1. amorphous Ga-Zn oxide (Ga:Zn = 1:5), Zn atom (bonded to 4 O; 3.42 Å from the defect) at interstitial H (charge -1; as H on metal; nearest metals Zn at 1.5 Å, Zn at 2.0 Å, Zn at 2.7 Å, Zn at 2.8 Å and Zn at 3.0 Å): LAK on r²SCAN geometries (remark: such values missed their lab check; a learned potential made the glass; usually not the lowest form at this charge; the sign means little, as η is near 1) nuclear quadrupole coupling constant C_Q of ⁶⁷Zn -21.2 MHz